Computed values

We ran PBE+D3(BJ) on HfSSe in C2/m, #12 and found that its lowest optical phonon frequency at Γ (imaginary shown as negative) is 56.43 cm^-1. We ran LDA+U on PbBi2TiO6 (lead bismuth titanium oxide) in R3, #146 and found that its lowest optical phonon frequency at Γ (imaginary shown as negative) is 89.50 cm^-1. We ran SevenNet-0+D3(BJ) (machine-learned potential) on BaAl2ZrO6 (barium aluminum zirconium oxide) in R32, #155 and found that its lowest optical phonon frequency at Γ (imaginary shown as negative) is -230.0 cm^-1. When CsKPdBr4 (cesium potassium palladium bromide) in Pmmm, #47 is calculated with r2SCAN+SOC, the lowest optical phonon frequency at Γ (imaginary shown as negative) is 50.80 cm^-1. When PbSi5N8 in Pm, #6 is calculated with PET-OMat-S (machine-learned potential), the lowest optical phonon frequency at Γ (imaginary shown as negative) is 74.25 cm^-1. We ran PBEsol on a sheet of PtO2 (+1.6% biaxial strain in its plane) and found that its lowest optical phonon frequency at Γ (imaginary shown as negative) is 484.8 cm^-1. We ran PBEsol on HgZn2SeTe2 in P3m1, #156 (-2.4% isotropic strain within the (0001) plane) and found that its lowest optical phonon frequency at Γ (imaginary shown as negative) is 21.56 cm^-1. When 2H-WSSe in P6_3mc, #186 (-1% isotropic strain within the (0001) plane) is calculated with PBE+D3(BJ), the lowest optical phonon frequency at Γ (imaginary shown as negative) is 28.67 cm^-1, the mean high-frequency relative permittivity is 12.43 and the orientationally averaged refractive index in the long-wavelength limit is 3.525. We ran SevenNet-0 (machine-learned potential) on BaSrHf2O6 (barium strontium hafnium oxide) in P4/mmm, #123 and found that its lowest optical phonon frequency at Γ (imaginary shown as negative) is 32.82 cm^-1. When θ-CuGa2 in P4/mmm (-0.75% biaxial strain in the (001) plane) is calculated with vdW-DF-cx, the lowest optical phonon frequency at Γ (imaginary shown as negative) is 76.41 cm^-1. We ran PBE on SnSiC2 in P6_3mc, #186 (under uniaxial strain of -0.5% in the [0001] direction) and found that its lowest optical phonon frequency at Γ (imaginary shown as negative) is 83.64 cm^-1 and its mean high-frequency relative permittivity is 8.416. When GaAl2B3N6 in P3m1, #156 (shear strain of +4.5% between the [11-20] and [1-100] directions) is calculated with PBEsol, the lowest optical phonon frequency at Γ (imaginary shown as negative) is 101.7 cm^-1, the mean high-frequency relative permittivity is 5.114 and the orientationally averaged refractive index in the long-wavelength limit is 2.261. When Ba3SrTe4 (barium strontium telluride) in Pm-3m, #221 (+2% [110] uniaxial strain, lateral dimensions fixed) is calculated with PBEsol, the lowest optical phonon frequency at Γ (imaginary shown as negative) is 39.73 cm^-1, the mean high-frequency relative permittivity is 6.173 and the orientationally averaged refractive index in the long-wavelength limit is 2.485. When gamma-GaSe in R3m, #160 (-2% isotropic strain within the (0001) plane) is calculated with SevenNet-0+D3(BJ) (machine-learned potential), the lowest optical phonon frequency at Γ (imaginary shown as negative) is 41.55 cm^-1. When Ge5Si in Imm2 (+0.75% biaxial strain in the (001) plane) is calculated with LDA, the lowest optical phonon frequency at Γ (imaginary shown as negative) is 82.96 cm^-1. When BaZrO2Se in P4/mmm, #123 (under 5 GPa) is calculated with PBEsol, the lowest optical phonon frequency at Γ (imaginary shown as negative) is -127.6 cm^-1. When InGaSe2 (indium gallium selenide) in P6_3mc, #186 is calculated with PET-OMat-S+D3(BJ) (machine-learned potential), the lowest optical phonon frequency at Γ (imaginary shown as negative) is 18.19 cm^-1. We ran SevenNet-0 (machine-learned potential) on KThCuS3 (potassium thorium copper sulfide) in Cmcm, #63 and found that its lowest optical phonon frequency at Γ (imaginary shown as negative) is 37.09 cm^-1. When plattnerite (PbO2) (-3% [001] uniaxial strain, lateral dimensions fixed) is calculated with PW91, the lowest optical phonon frequency at Γ (imaginary shown as negative) is -120.6 cm^-1. When HgZn3S3Se in P3m1 is calculated with PET-OMat-S+D3(BJ) (machine-learned potential), the lowest optical phonon frequency at Γ (imaginary shown as negative) is 32.05 cm^-1. When Cs4GaVCl12 (cesium gallium vanadium chloride) in R-3m, #166 is calculated with SevenNet-0 (machine-learned potential), the lowest optical phonon frequency at Γ (imaginary shown as negative) is 16.23 cm^-1. When Sc2InAlN4 (scandium indium aluminum nitride) in R-3m, #166 (under uniaxial strain of -1% in the [0001] direction) is calculated with PBEsol, the lowest optical phonon frequency at Γ (imaginary shown as negative) is 122.6 cm^-1, the mean high-frequency relative permittivity is 8.494, the orientationally averaged refractive index in the long-wavelength limit is 2.914 and the ne − no is -0.056. When cubic AlN in F-43m, #216 (-0.8% isotropic strain within the (110) plane) is calculated with PBE, the lowest optical phonon frequency at Γ (imaginary shown as negative) is 644.6 cm^-1, the mean high-frequency relative permittivity is 4.595 and the orientationally averaged refractive index in the long-wavelength limit is 2.144. When unstrained AlN (P63mc) is measured, the refractive index is 2.15 (at 413.3 nm). When unstrained AlN (zinc blende, F-43m) is measured, the electronic permittivity is 4.2. When CdHgS2 (cadmium mercury sulfide) in P-4m2, #115 is calculated with PBE, the lowest optical phonon frequency at Γ (imaginary shown as negative) is 34.17 cm^-1.